DFT results

Within r2SCAN+rVV10, germanium-phosphorus-selenium-sulfur glass (23 at.% Ge, 7 at.% P, 39 at.% Se and 31 at.% S) (remark: a learned potential made the glass; this method failed its lab check; its conductivities tend to be low) is found to have an Allen-Feldman thermal conductivity at 600 K of 0.147 W/mK.
tin-germanium-selenium glass (15 at.% Sn, 12 at.% Ge and 73 at.% Se) was studied in r2SCAN+rVV10 (remark: a learned potential made the glass; this method failed its lab check; its conductivities tend to be low), where its Allen-Feldman thermal conductivity at 600 K equals 0.141 W/mK.
SiB₀.₀₈₅N₀.₆₁ glass (2.596 g/cm3) was studied in r2SCAN+rVV10 (remark: a learned potential made the glass; this method failed its lab check; its conductivities tend to be low), where its Allen-Feldman thermal conductivity at 600 K equals 1.05 W/mK.
SiC₀.₀₉₉ glass (2.411 g/cm3) was studied in r2SCAN+rVV10 (remark: a learned potential made the glass; this method failed its lab check; its conductivities tend to be low), where its Allen-Feldman thermal conductivity at 600 K equals 0.802 W/mK.
Within r2SCAN+rVV10, Si₂₃Al₉.₇Li₄.₅O₆₂.₈ glass (remark: a learned potential made the glass; this method failed its lab check; its conductivities tend to be low) is found to have an Allen-Feldman thermal conductivity at 100 K of 0.484 W/mK, an Allen-Feldman thermal conductivity at 150 K of 0.688 W/mK, an Allen-Feldman thermal conductivity at 200 K of 0.833 W/mK, an Allen-Feldman thermal conductivity at 250 K of 0.939 W/mK, an Allen-Feldman thermal conductivity at 400 K of 1.12 W/mK and an Allen-Feldman thermal conductivity at 500 K of 1.19 W/mK.
Hf₂₉.₇Si₄.₄O₆₁.₃N₄.₆ glass was studied in r2SCAN+rVV10 (remark: a learned potential made the glass; this method failed its lab check; its conductivities tend to be low), where its Allen-Feldman thermal conductivity at 600 K equals 0.925 W/mK.
amorphous C55B40H5 at 2.449 g/cm³ was studied in r2SCAN+rVV10 (remark: a learned potential made the glass; this method failed its lab check; its conductivities tend to be low), where its Allen-Feldman thermal conductivity at 600 K equals 2.50 W/mK.
Within r2SCAN+rVV10, Al₂₄Y₁₆O₆₀ glass (remark: a learned potential made the glass; this method failed its lab check; its conductivities tend to be low) is found to have an Allen-Feldman thermal conductivity at 100 K of 0.460 W/mK, an Allen-Feldman thermal conductivity at 150 K of 0.666 W/mK, an Allen-Feldman thermal conductivity at 200 K of 0.816 W/mK, an Allen-Feldman thermal conductivity at 250 K of 0.923 W/mK, an Allen-Feldman thermal conductivity at 400 K of 1.10 W/mK and an Allen-Feldman thermal conductivity at 500 K of 1.15 W/mK.
Al₃₂.₆Mg₉.₂O₅₈.₂ glass was studied in r2SCAN+rVV10 (remark: a learned potential made the glass; this method failed its lab check; its conductivities tend to be low), where its Allen-Feldman thermal conductivity at 100 K equals 0.591 W/mK, its Allen-Feldman thermal conductivity at 150 K equals 0.934 W/mK, its Allen-Feldman thermal conductivity at 200 K equals 1.19 W/mK, its Allen-Feldman thermal conductivity at 250 K equals 1.38 W/mK, its Allen-Feldman thermal conductivity at 400 K equals 1.68 W/mK and its Allen-Feldman thermal conductivity at 500 K equals 1.78 W/mK.
Within r2SCAN+rVV10, PTe₃Se₆ glass (remark: a learned potential made the glass; this method failed its lab check; its conductivities tend to be low) is found to have an Allen-Feldman thermal conductivity at 600 K of 0.133 W/mK.
Si₂₂.₂Ca₉.₃Ba₇.₄O₆₁.₁ glass was studied in r2SCAN+rVV10 (remark: a learned potential made the glass; this method failed its lab check; its conductivities tend to be low), where its Allen-Feldman thermal conductivity at 600 K equals 0.735 W/mK.
Within r2SCAN+rVV10, gallium-germanium-selenium glass (17 at.% Ga, 23 at.% Ge and 60 at.% Se) (remark: a learned potential made the glass; this method failed its lab check; its conductivities tend to be low) is found to have an Allen-Feldman thermal conductivity at 600 K of 0.203 W/mK.